Calculated properties

Within r2SCAN+rVV10, ZrSi2 (Cmcm, orthorhombic) is found to have a theoretical density of 4.90 g/cm3, an E_hull (compound itself excluded from the hull) of -15 meV/atom, a cohesive energy of 5.89 eV per atom and a N(EF) of 0.21 per eV per atom. In experiments on ZrSi2 (Cmcm), the density is 4.9 g/cm³ (theoretical density).

Within r²SCAN, Pd2InAl (P2_1, monoclinic) is found to have a theoretical density of 9.10 g/cm3, a cohesive energy of 4.26 eV per atom and a N(EF) of 0.297 per eV per atom.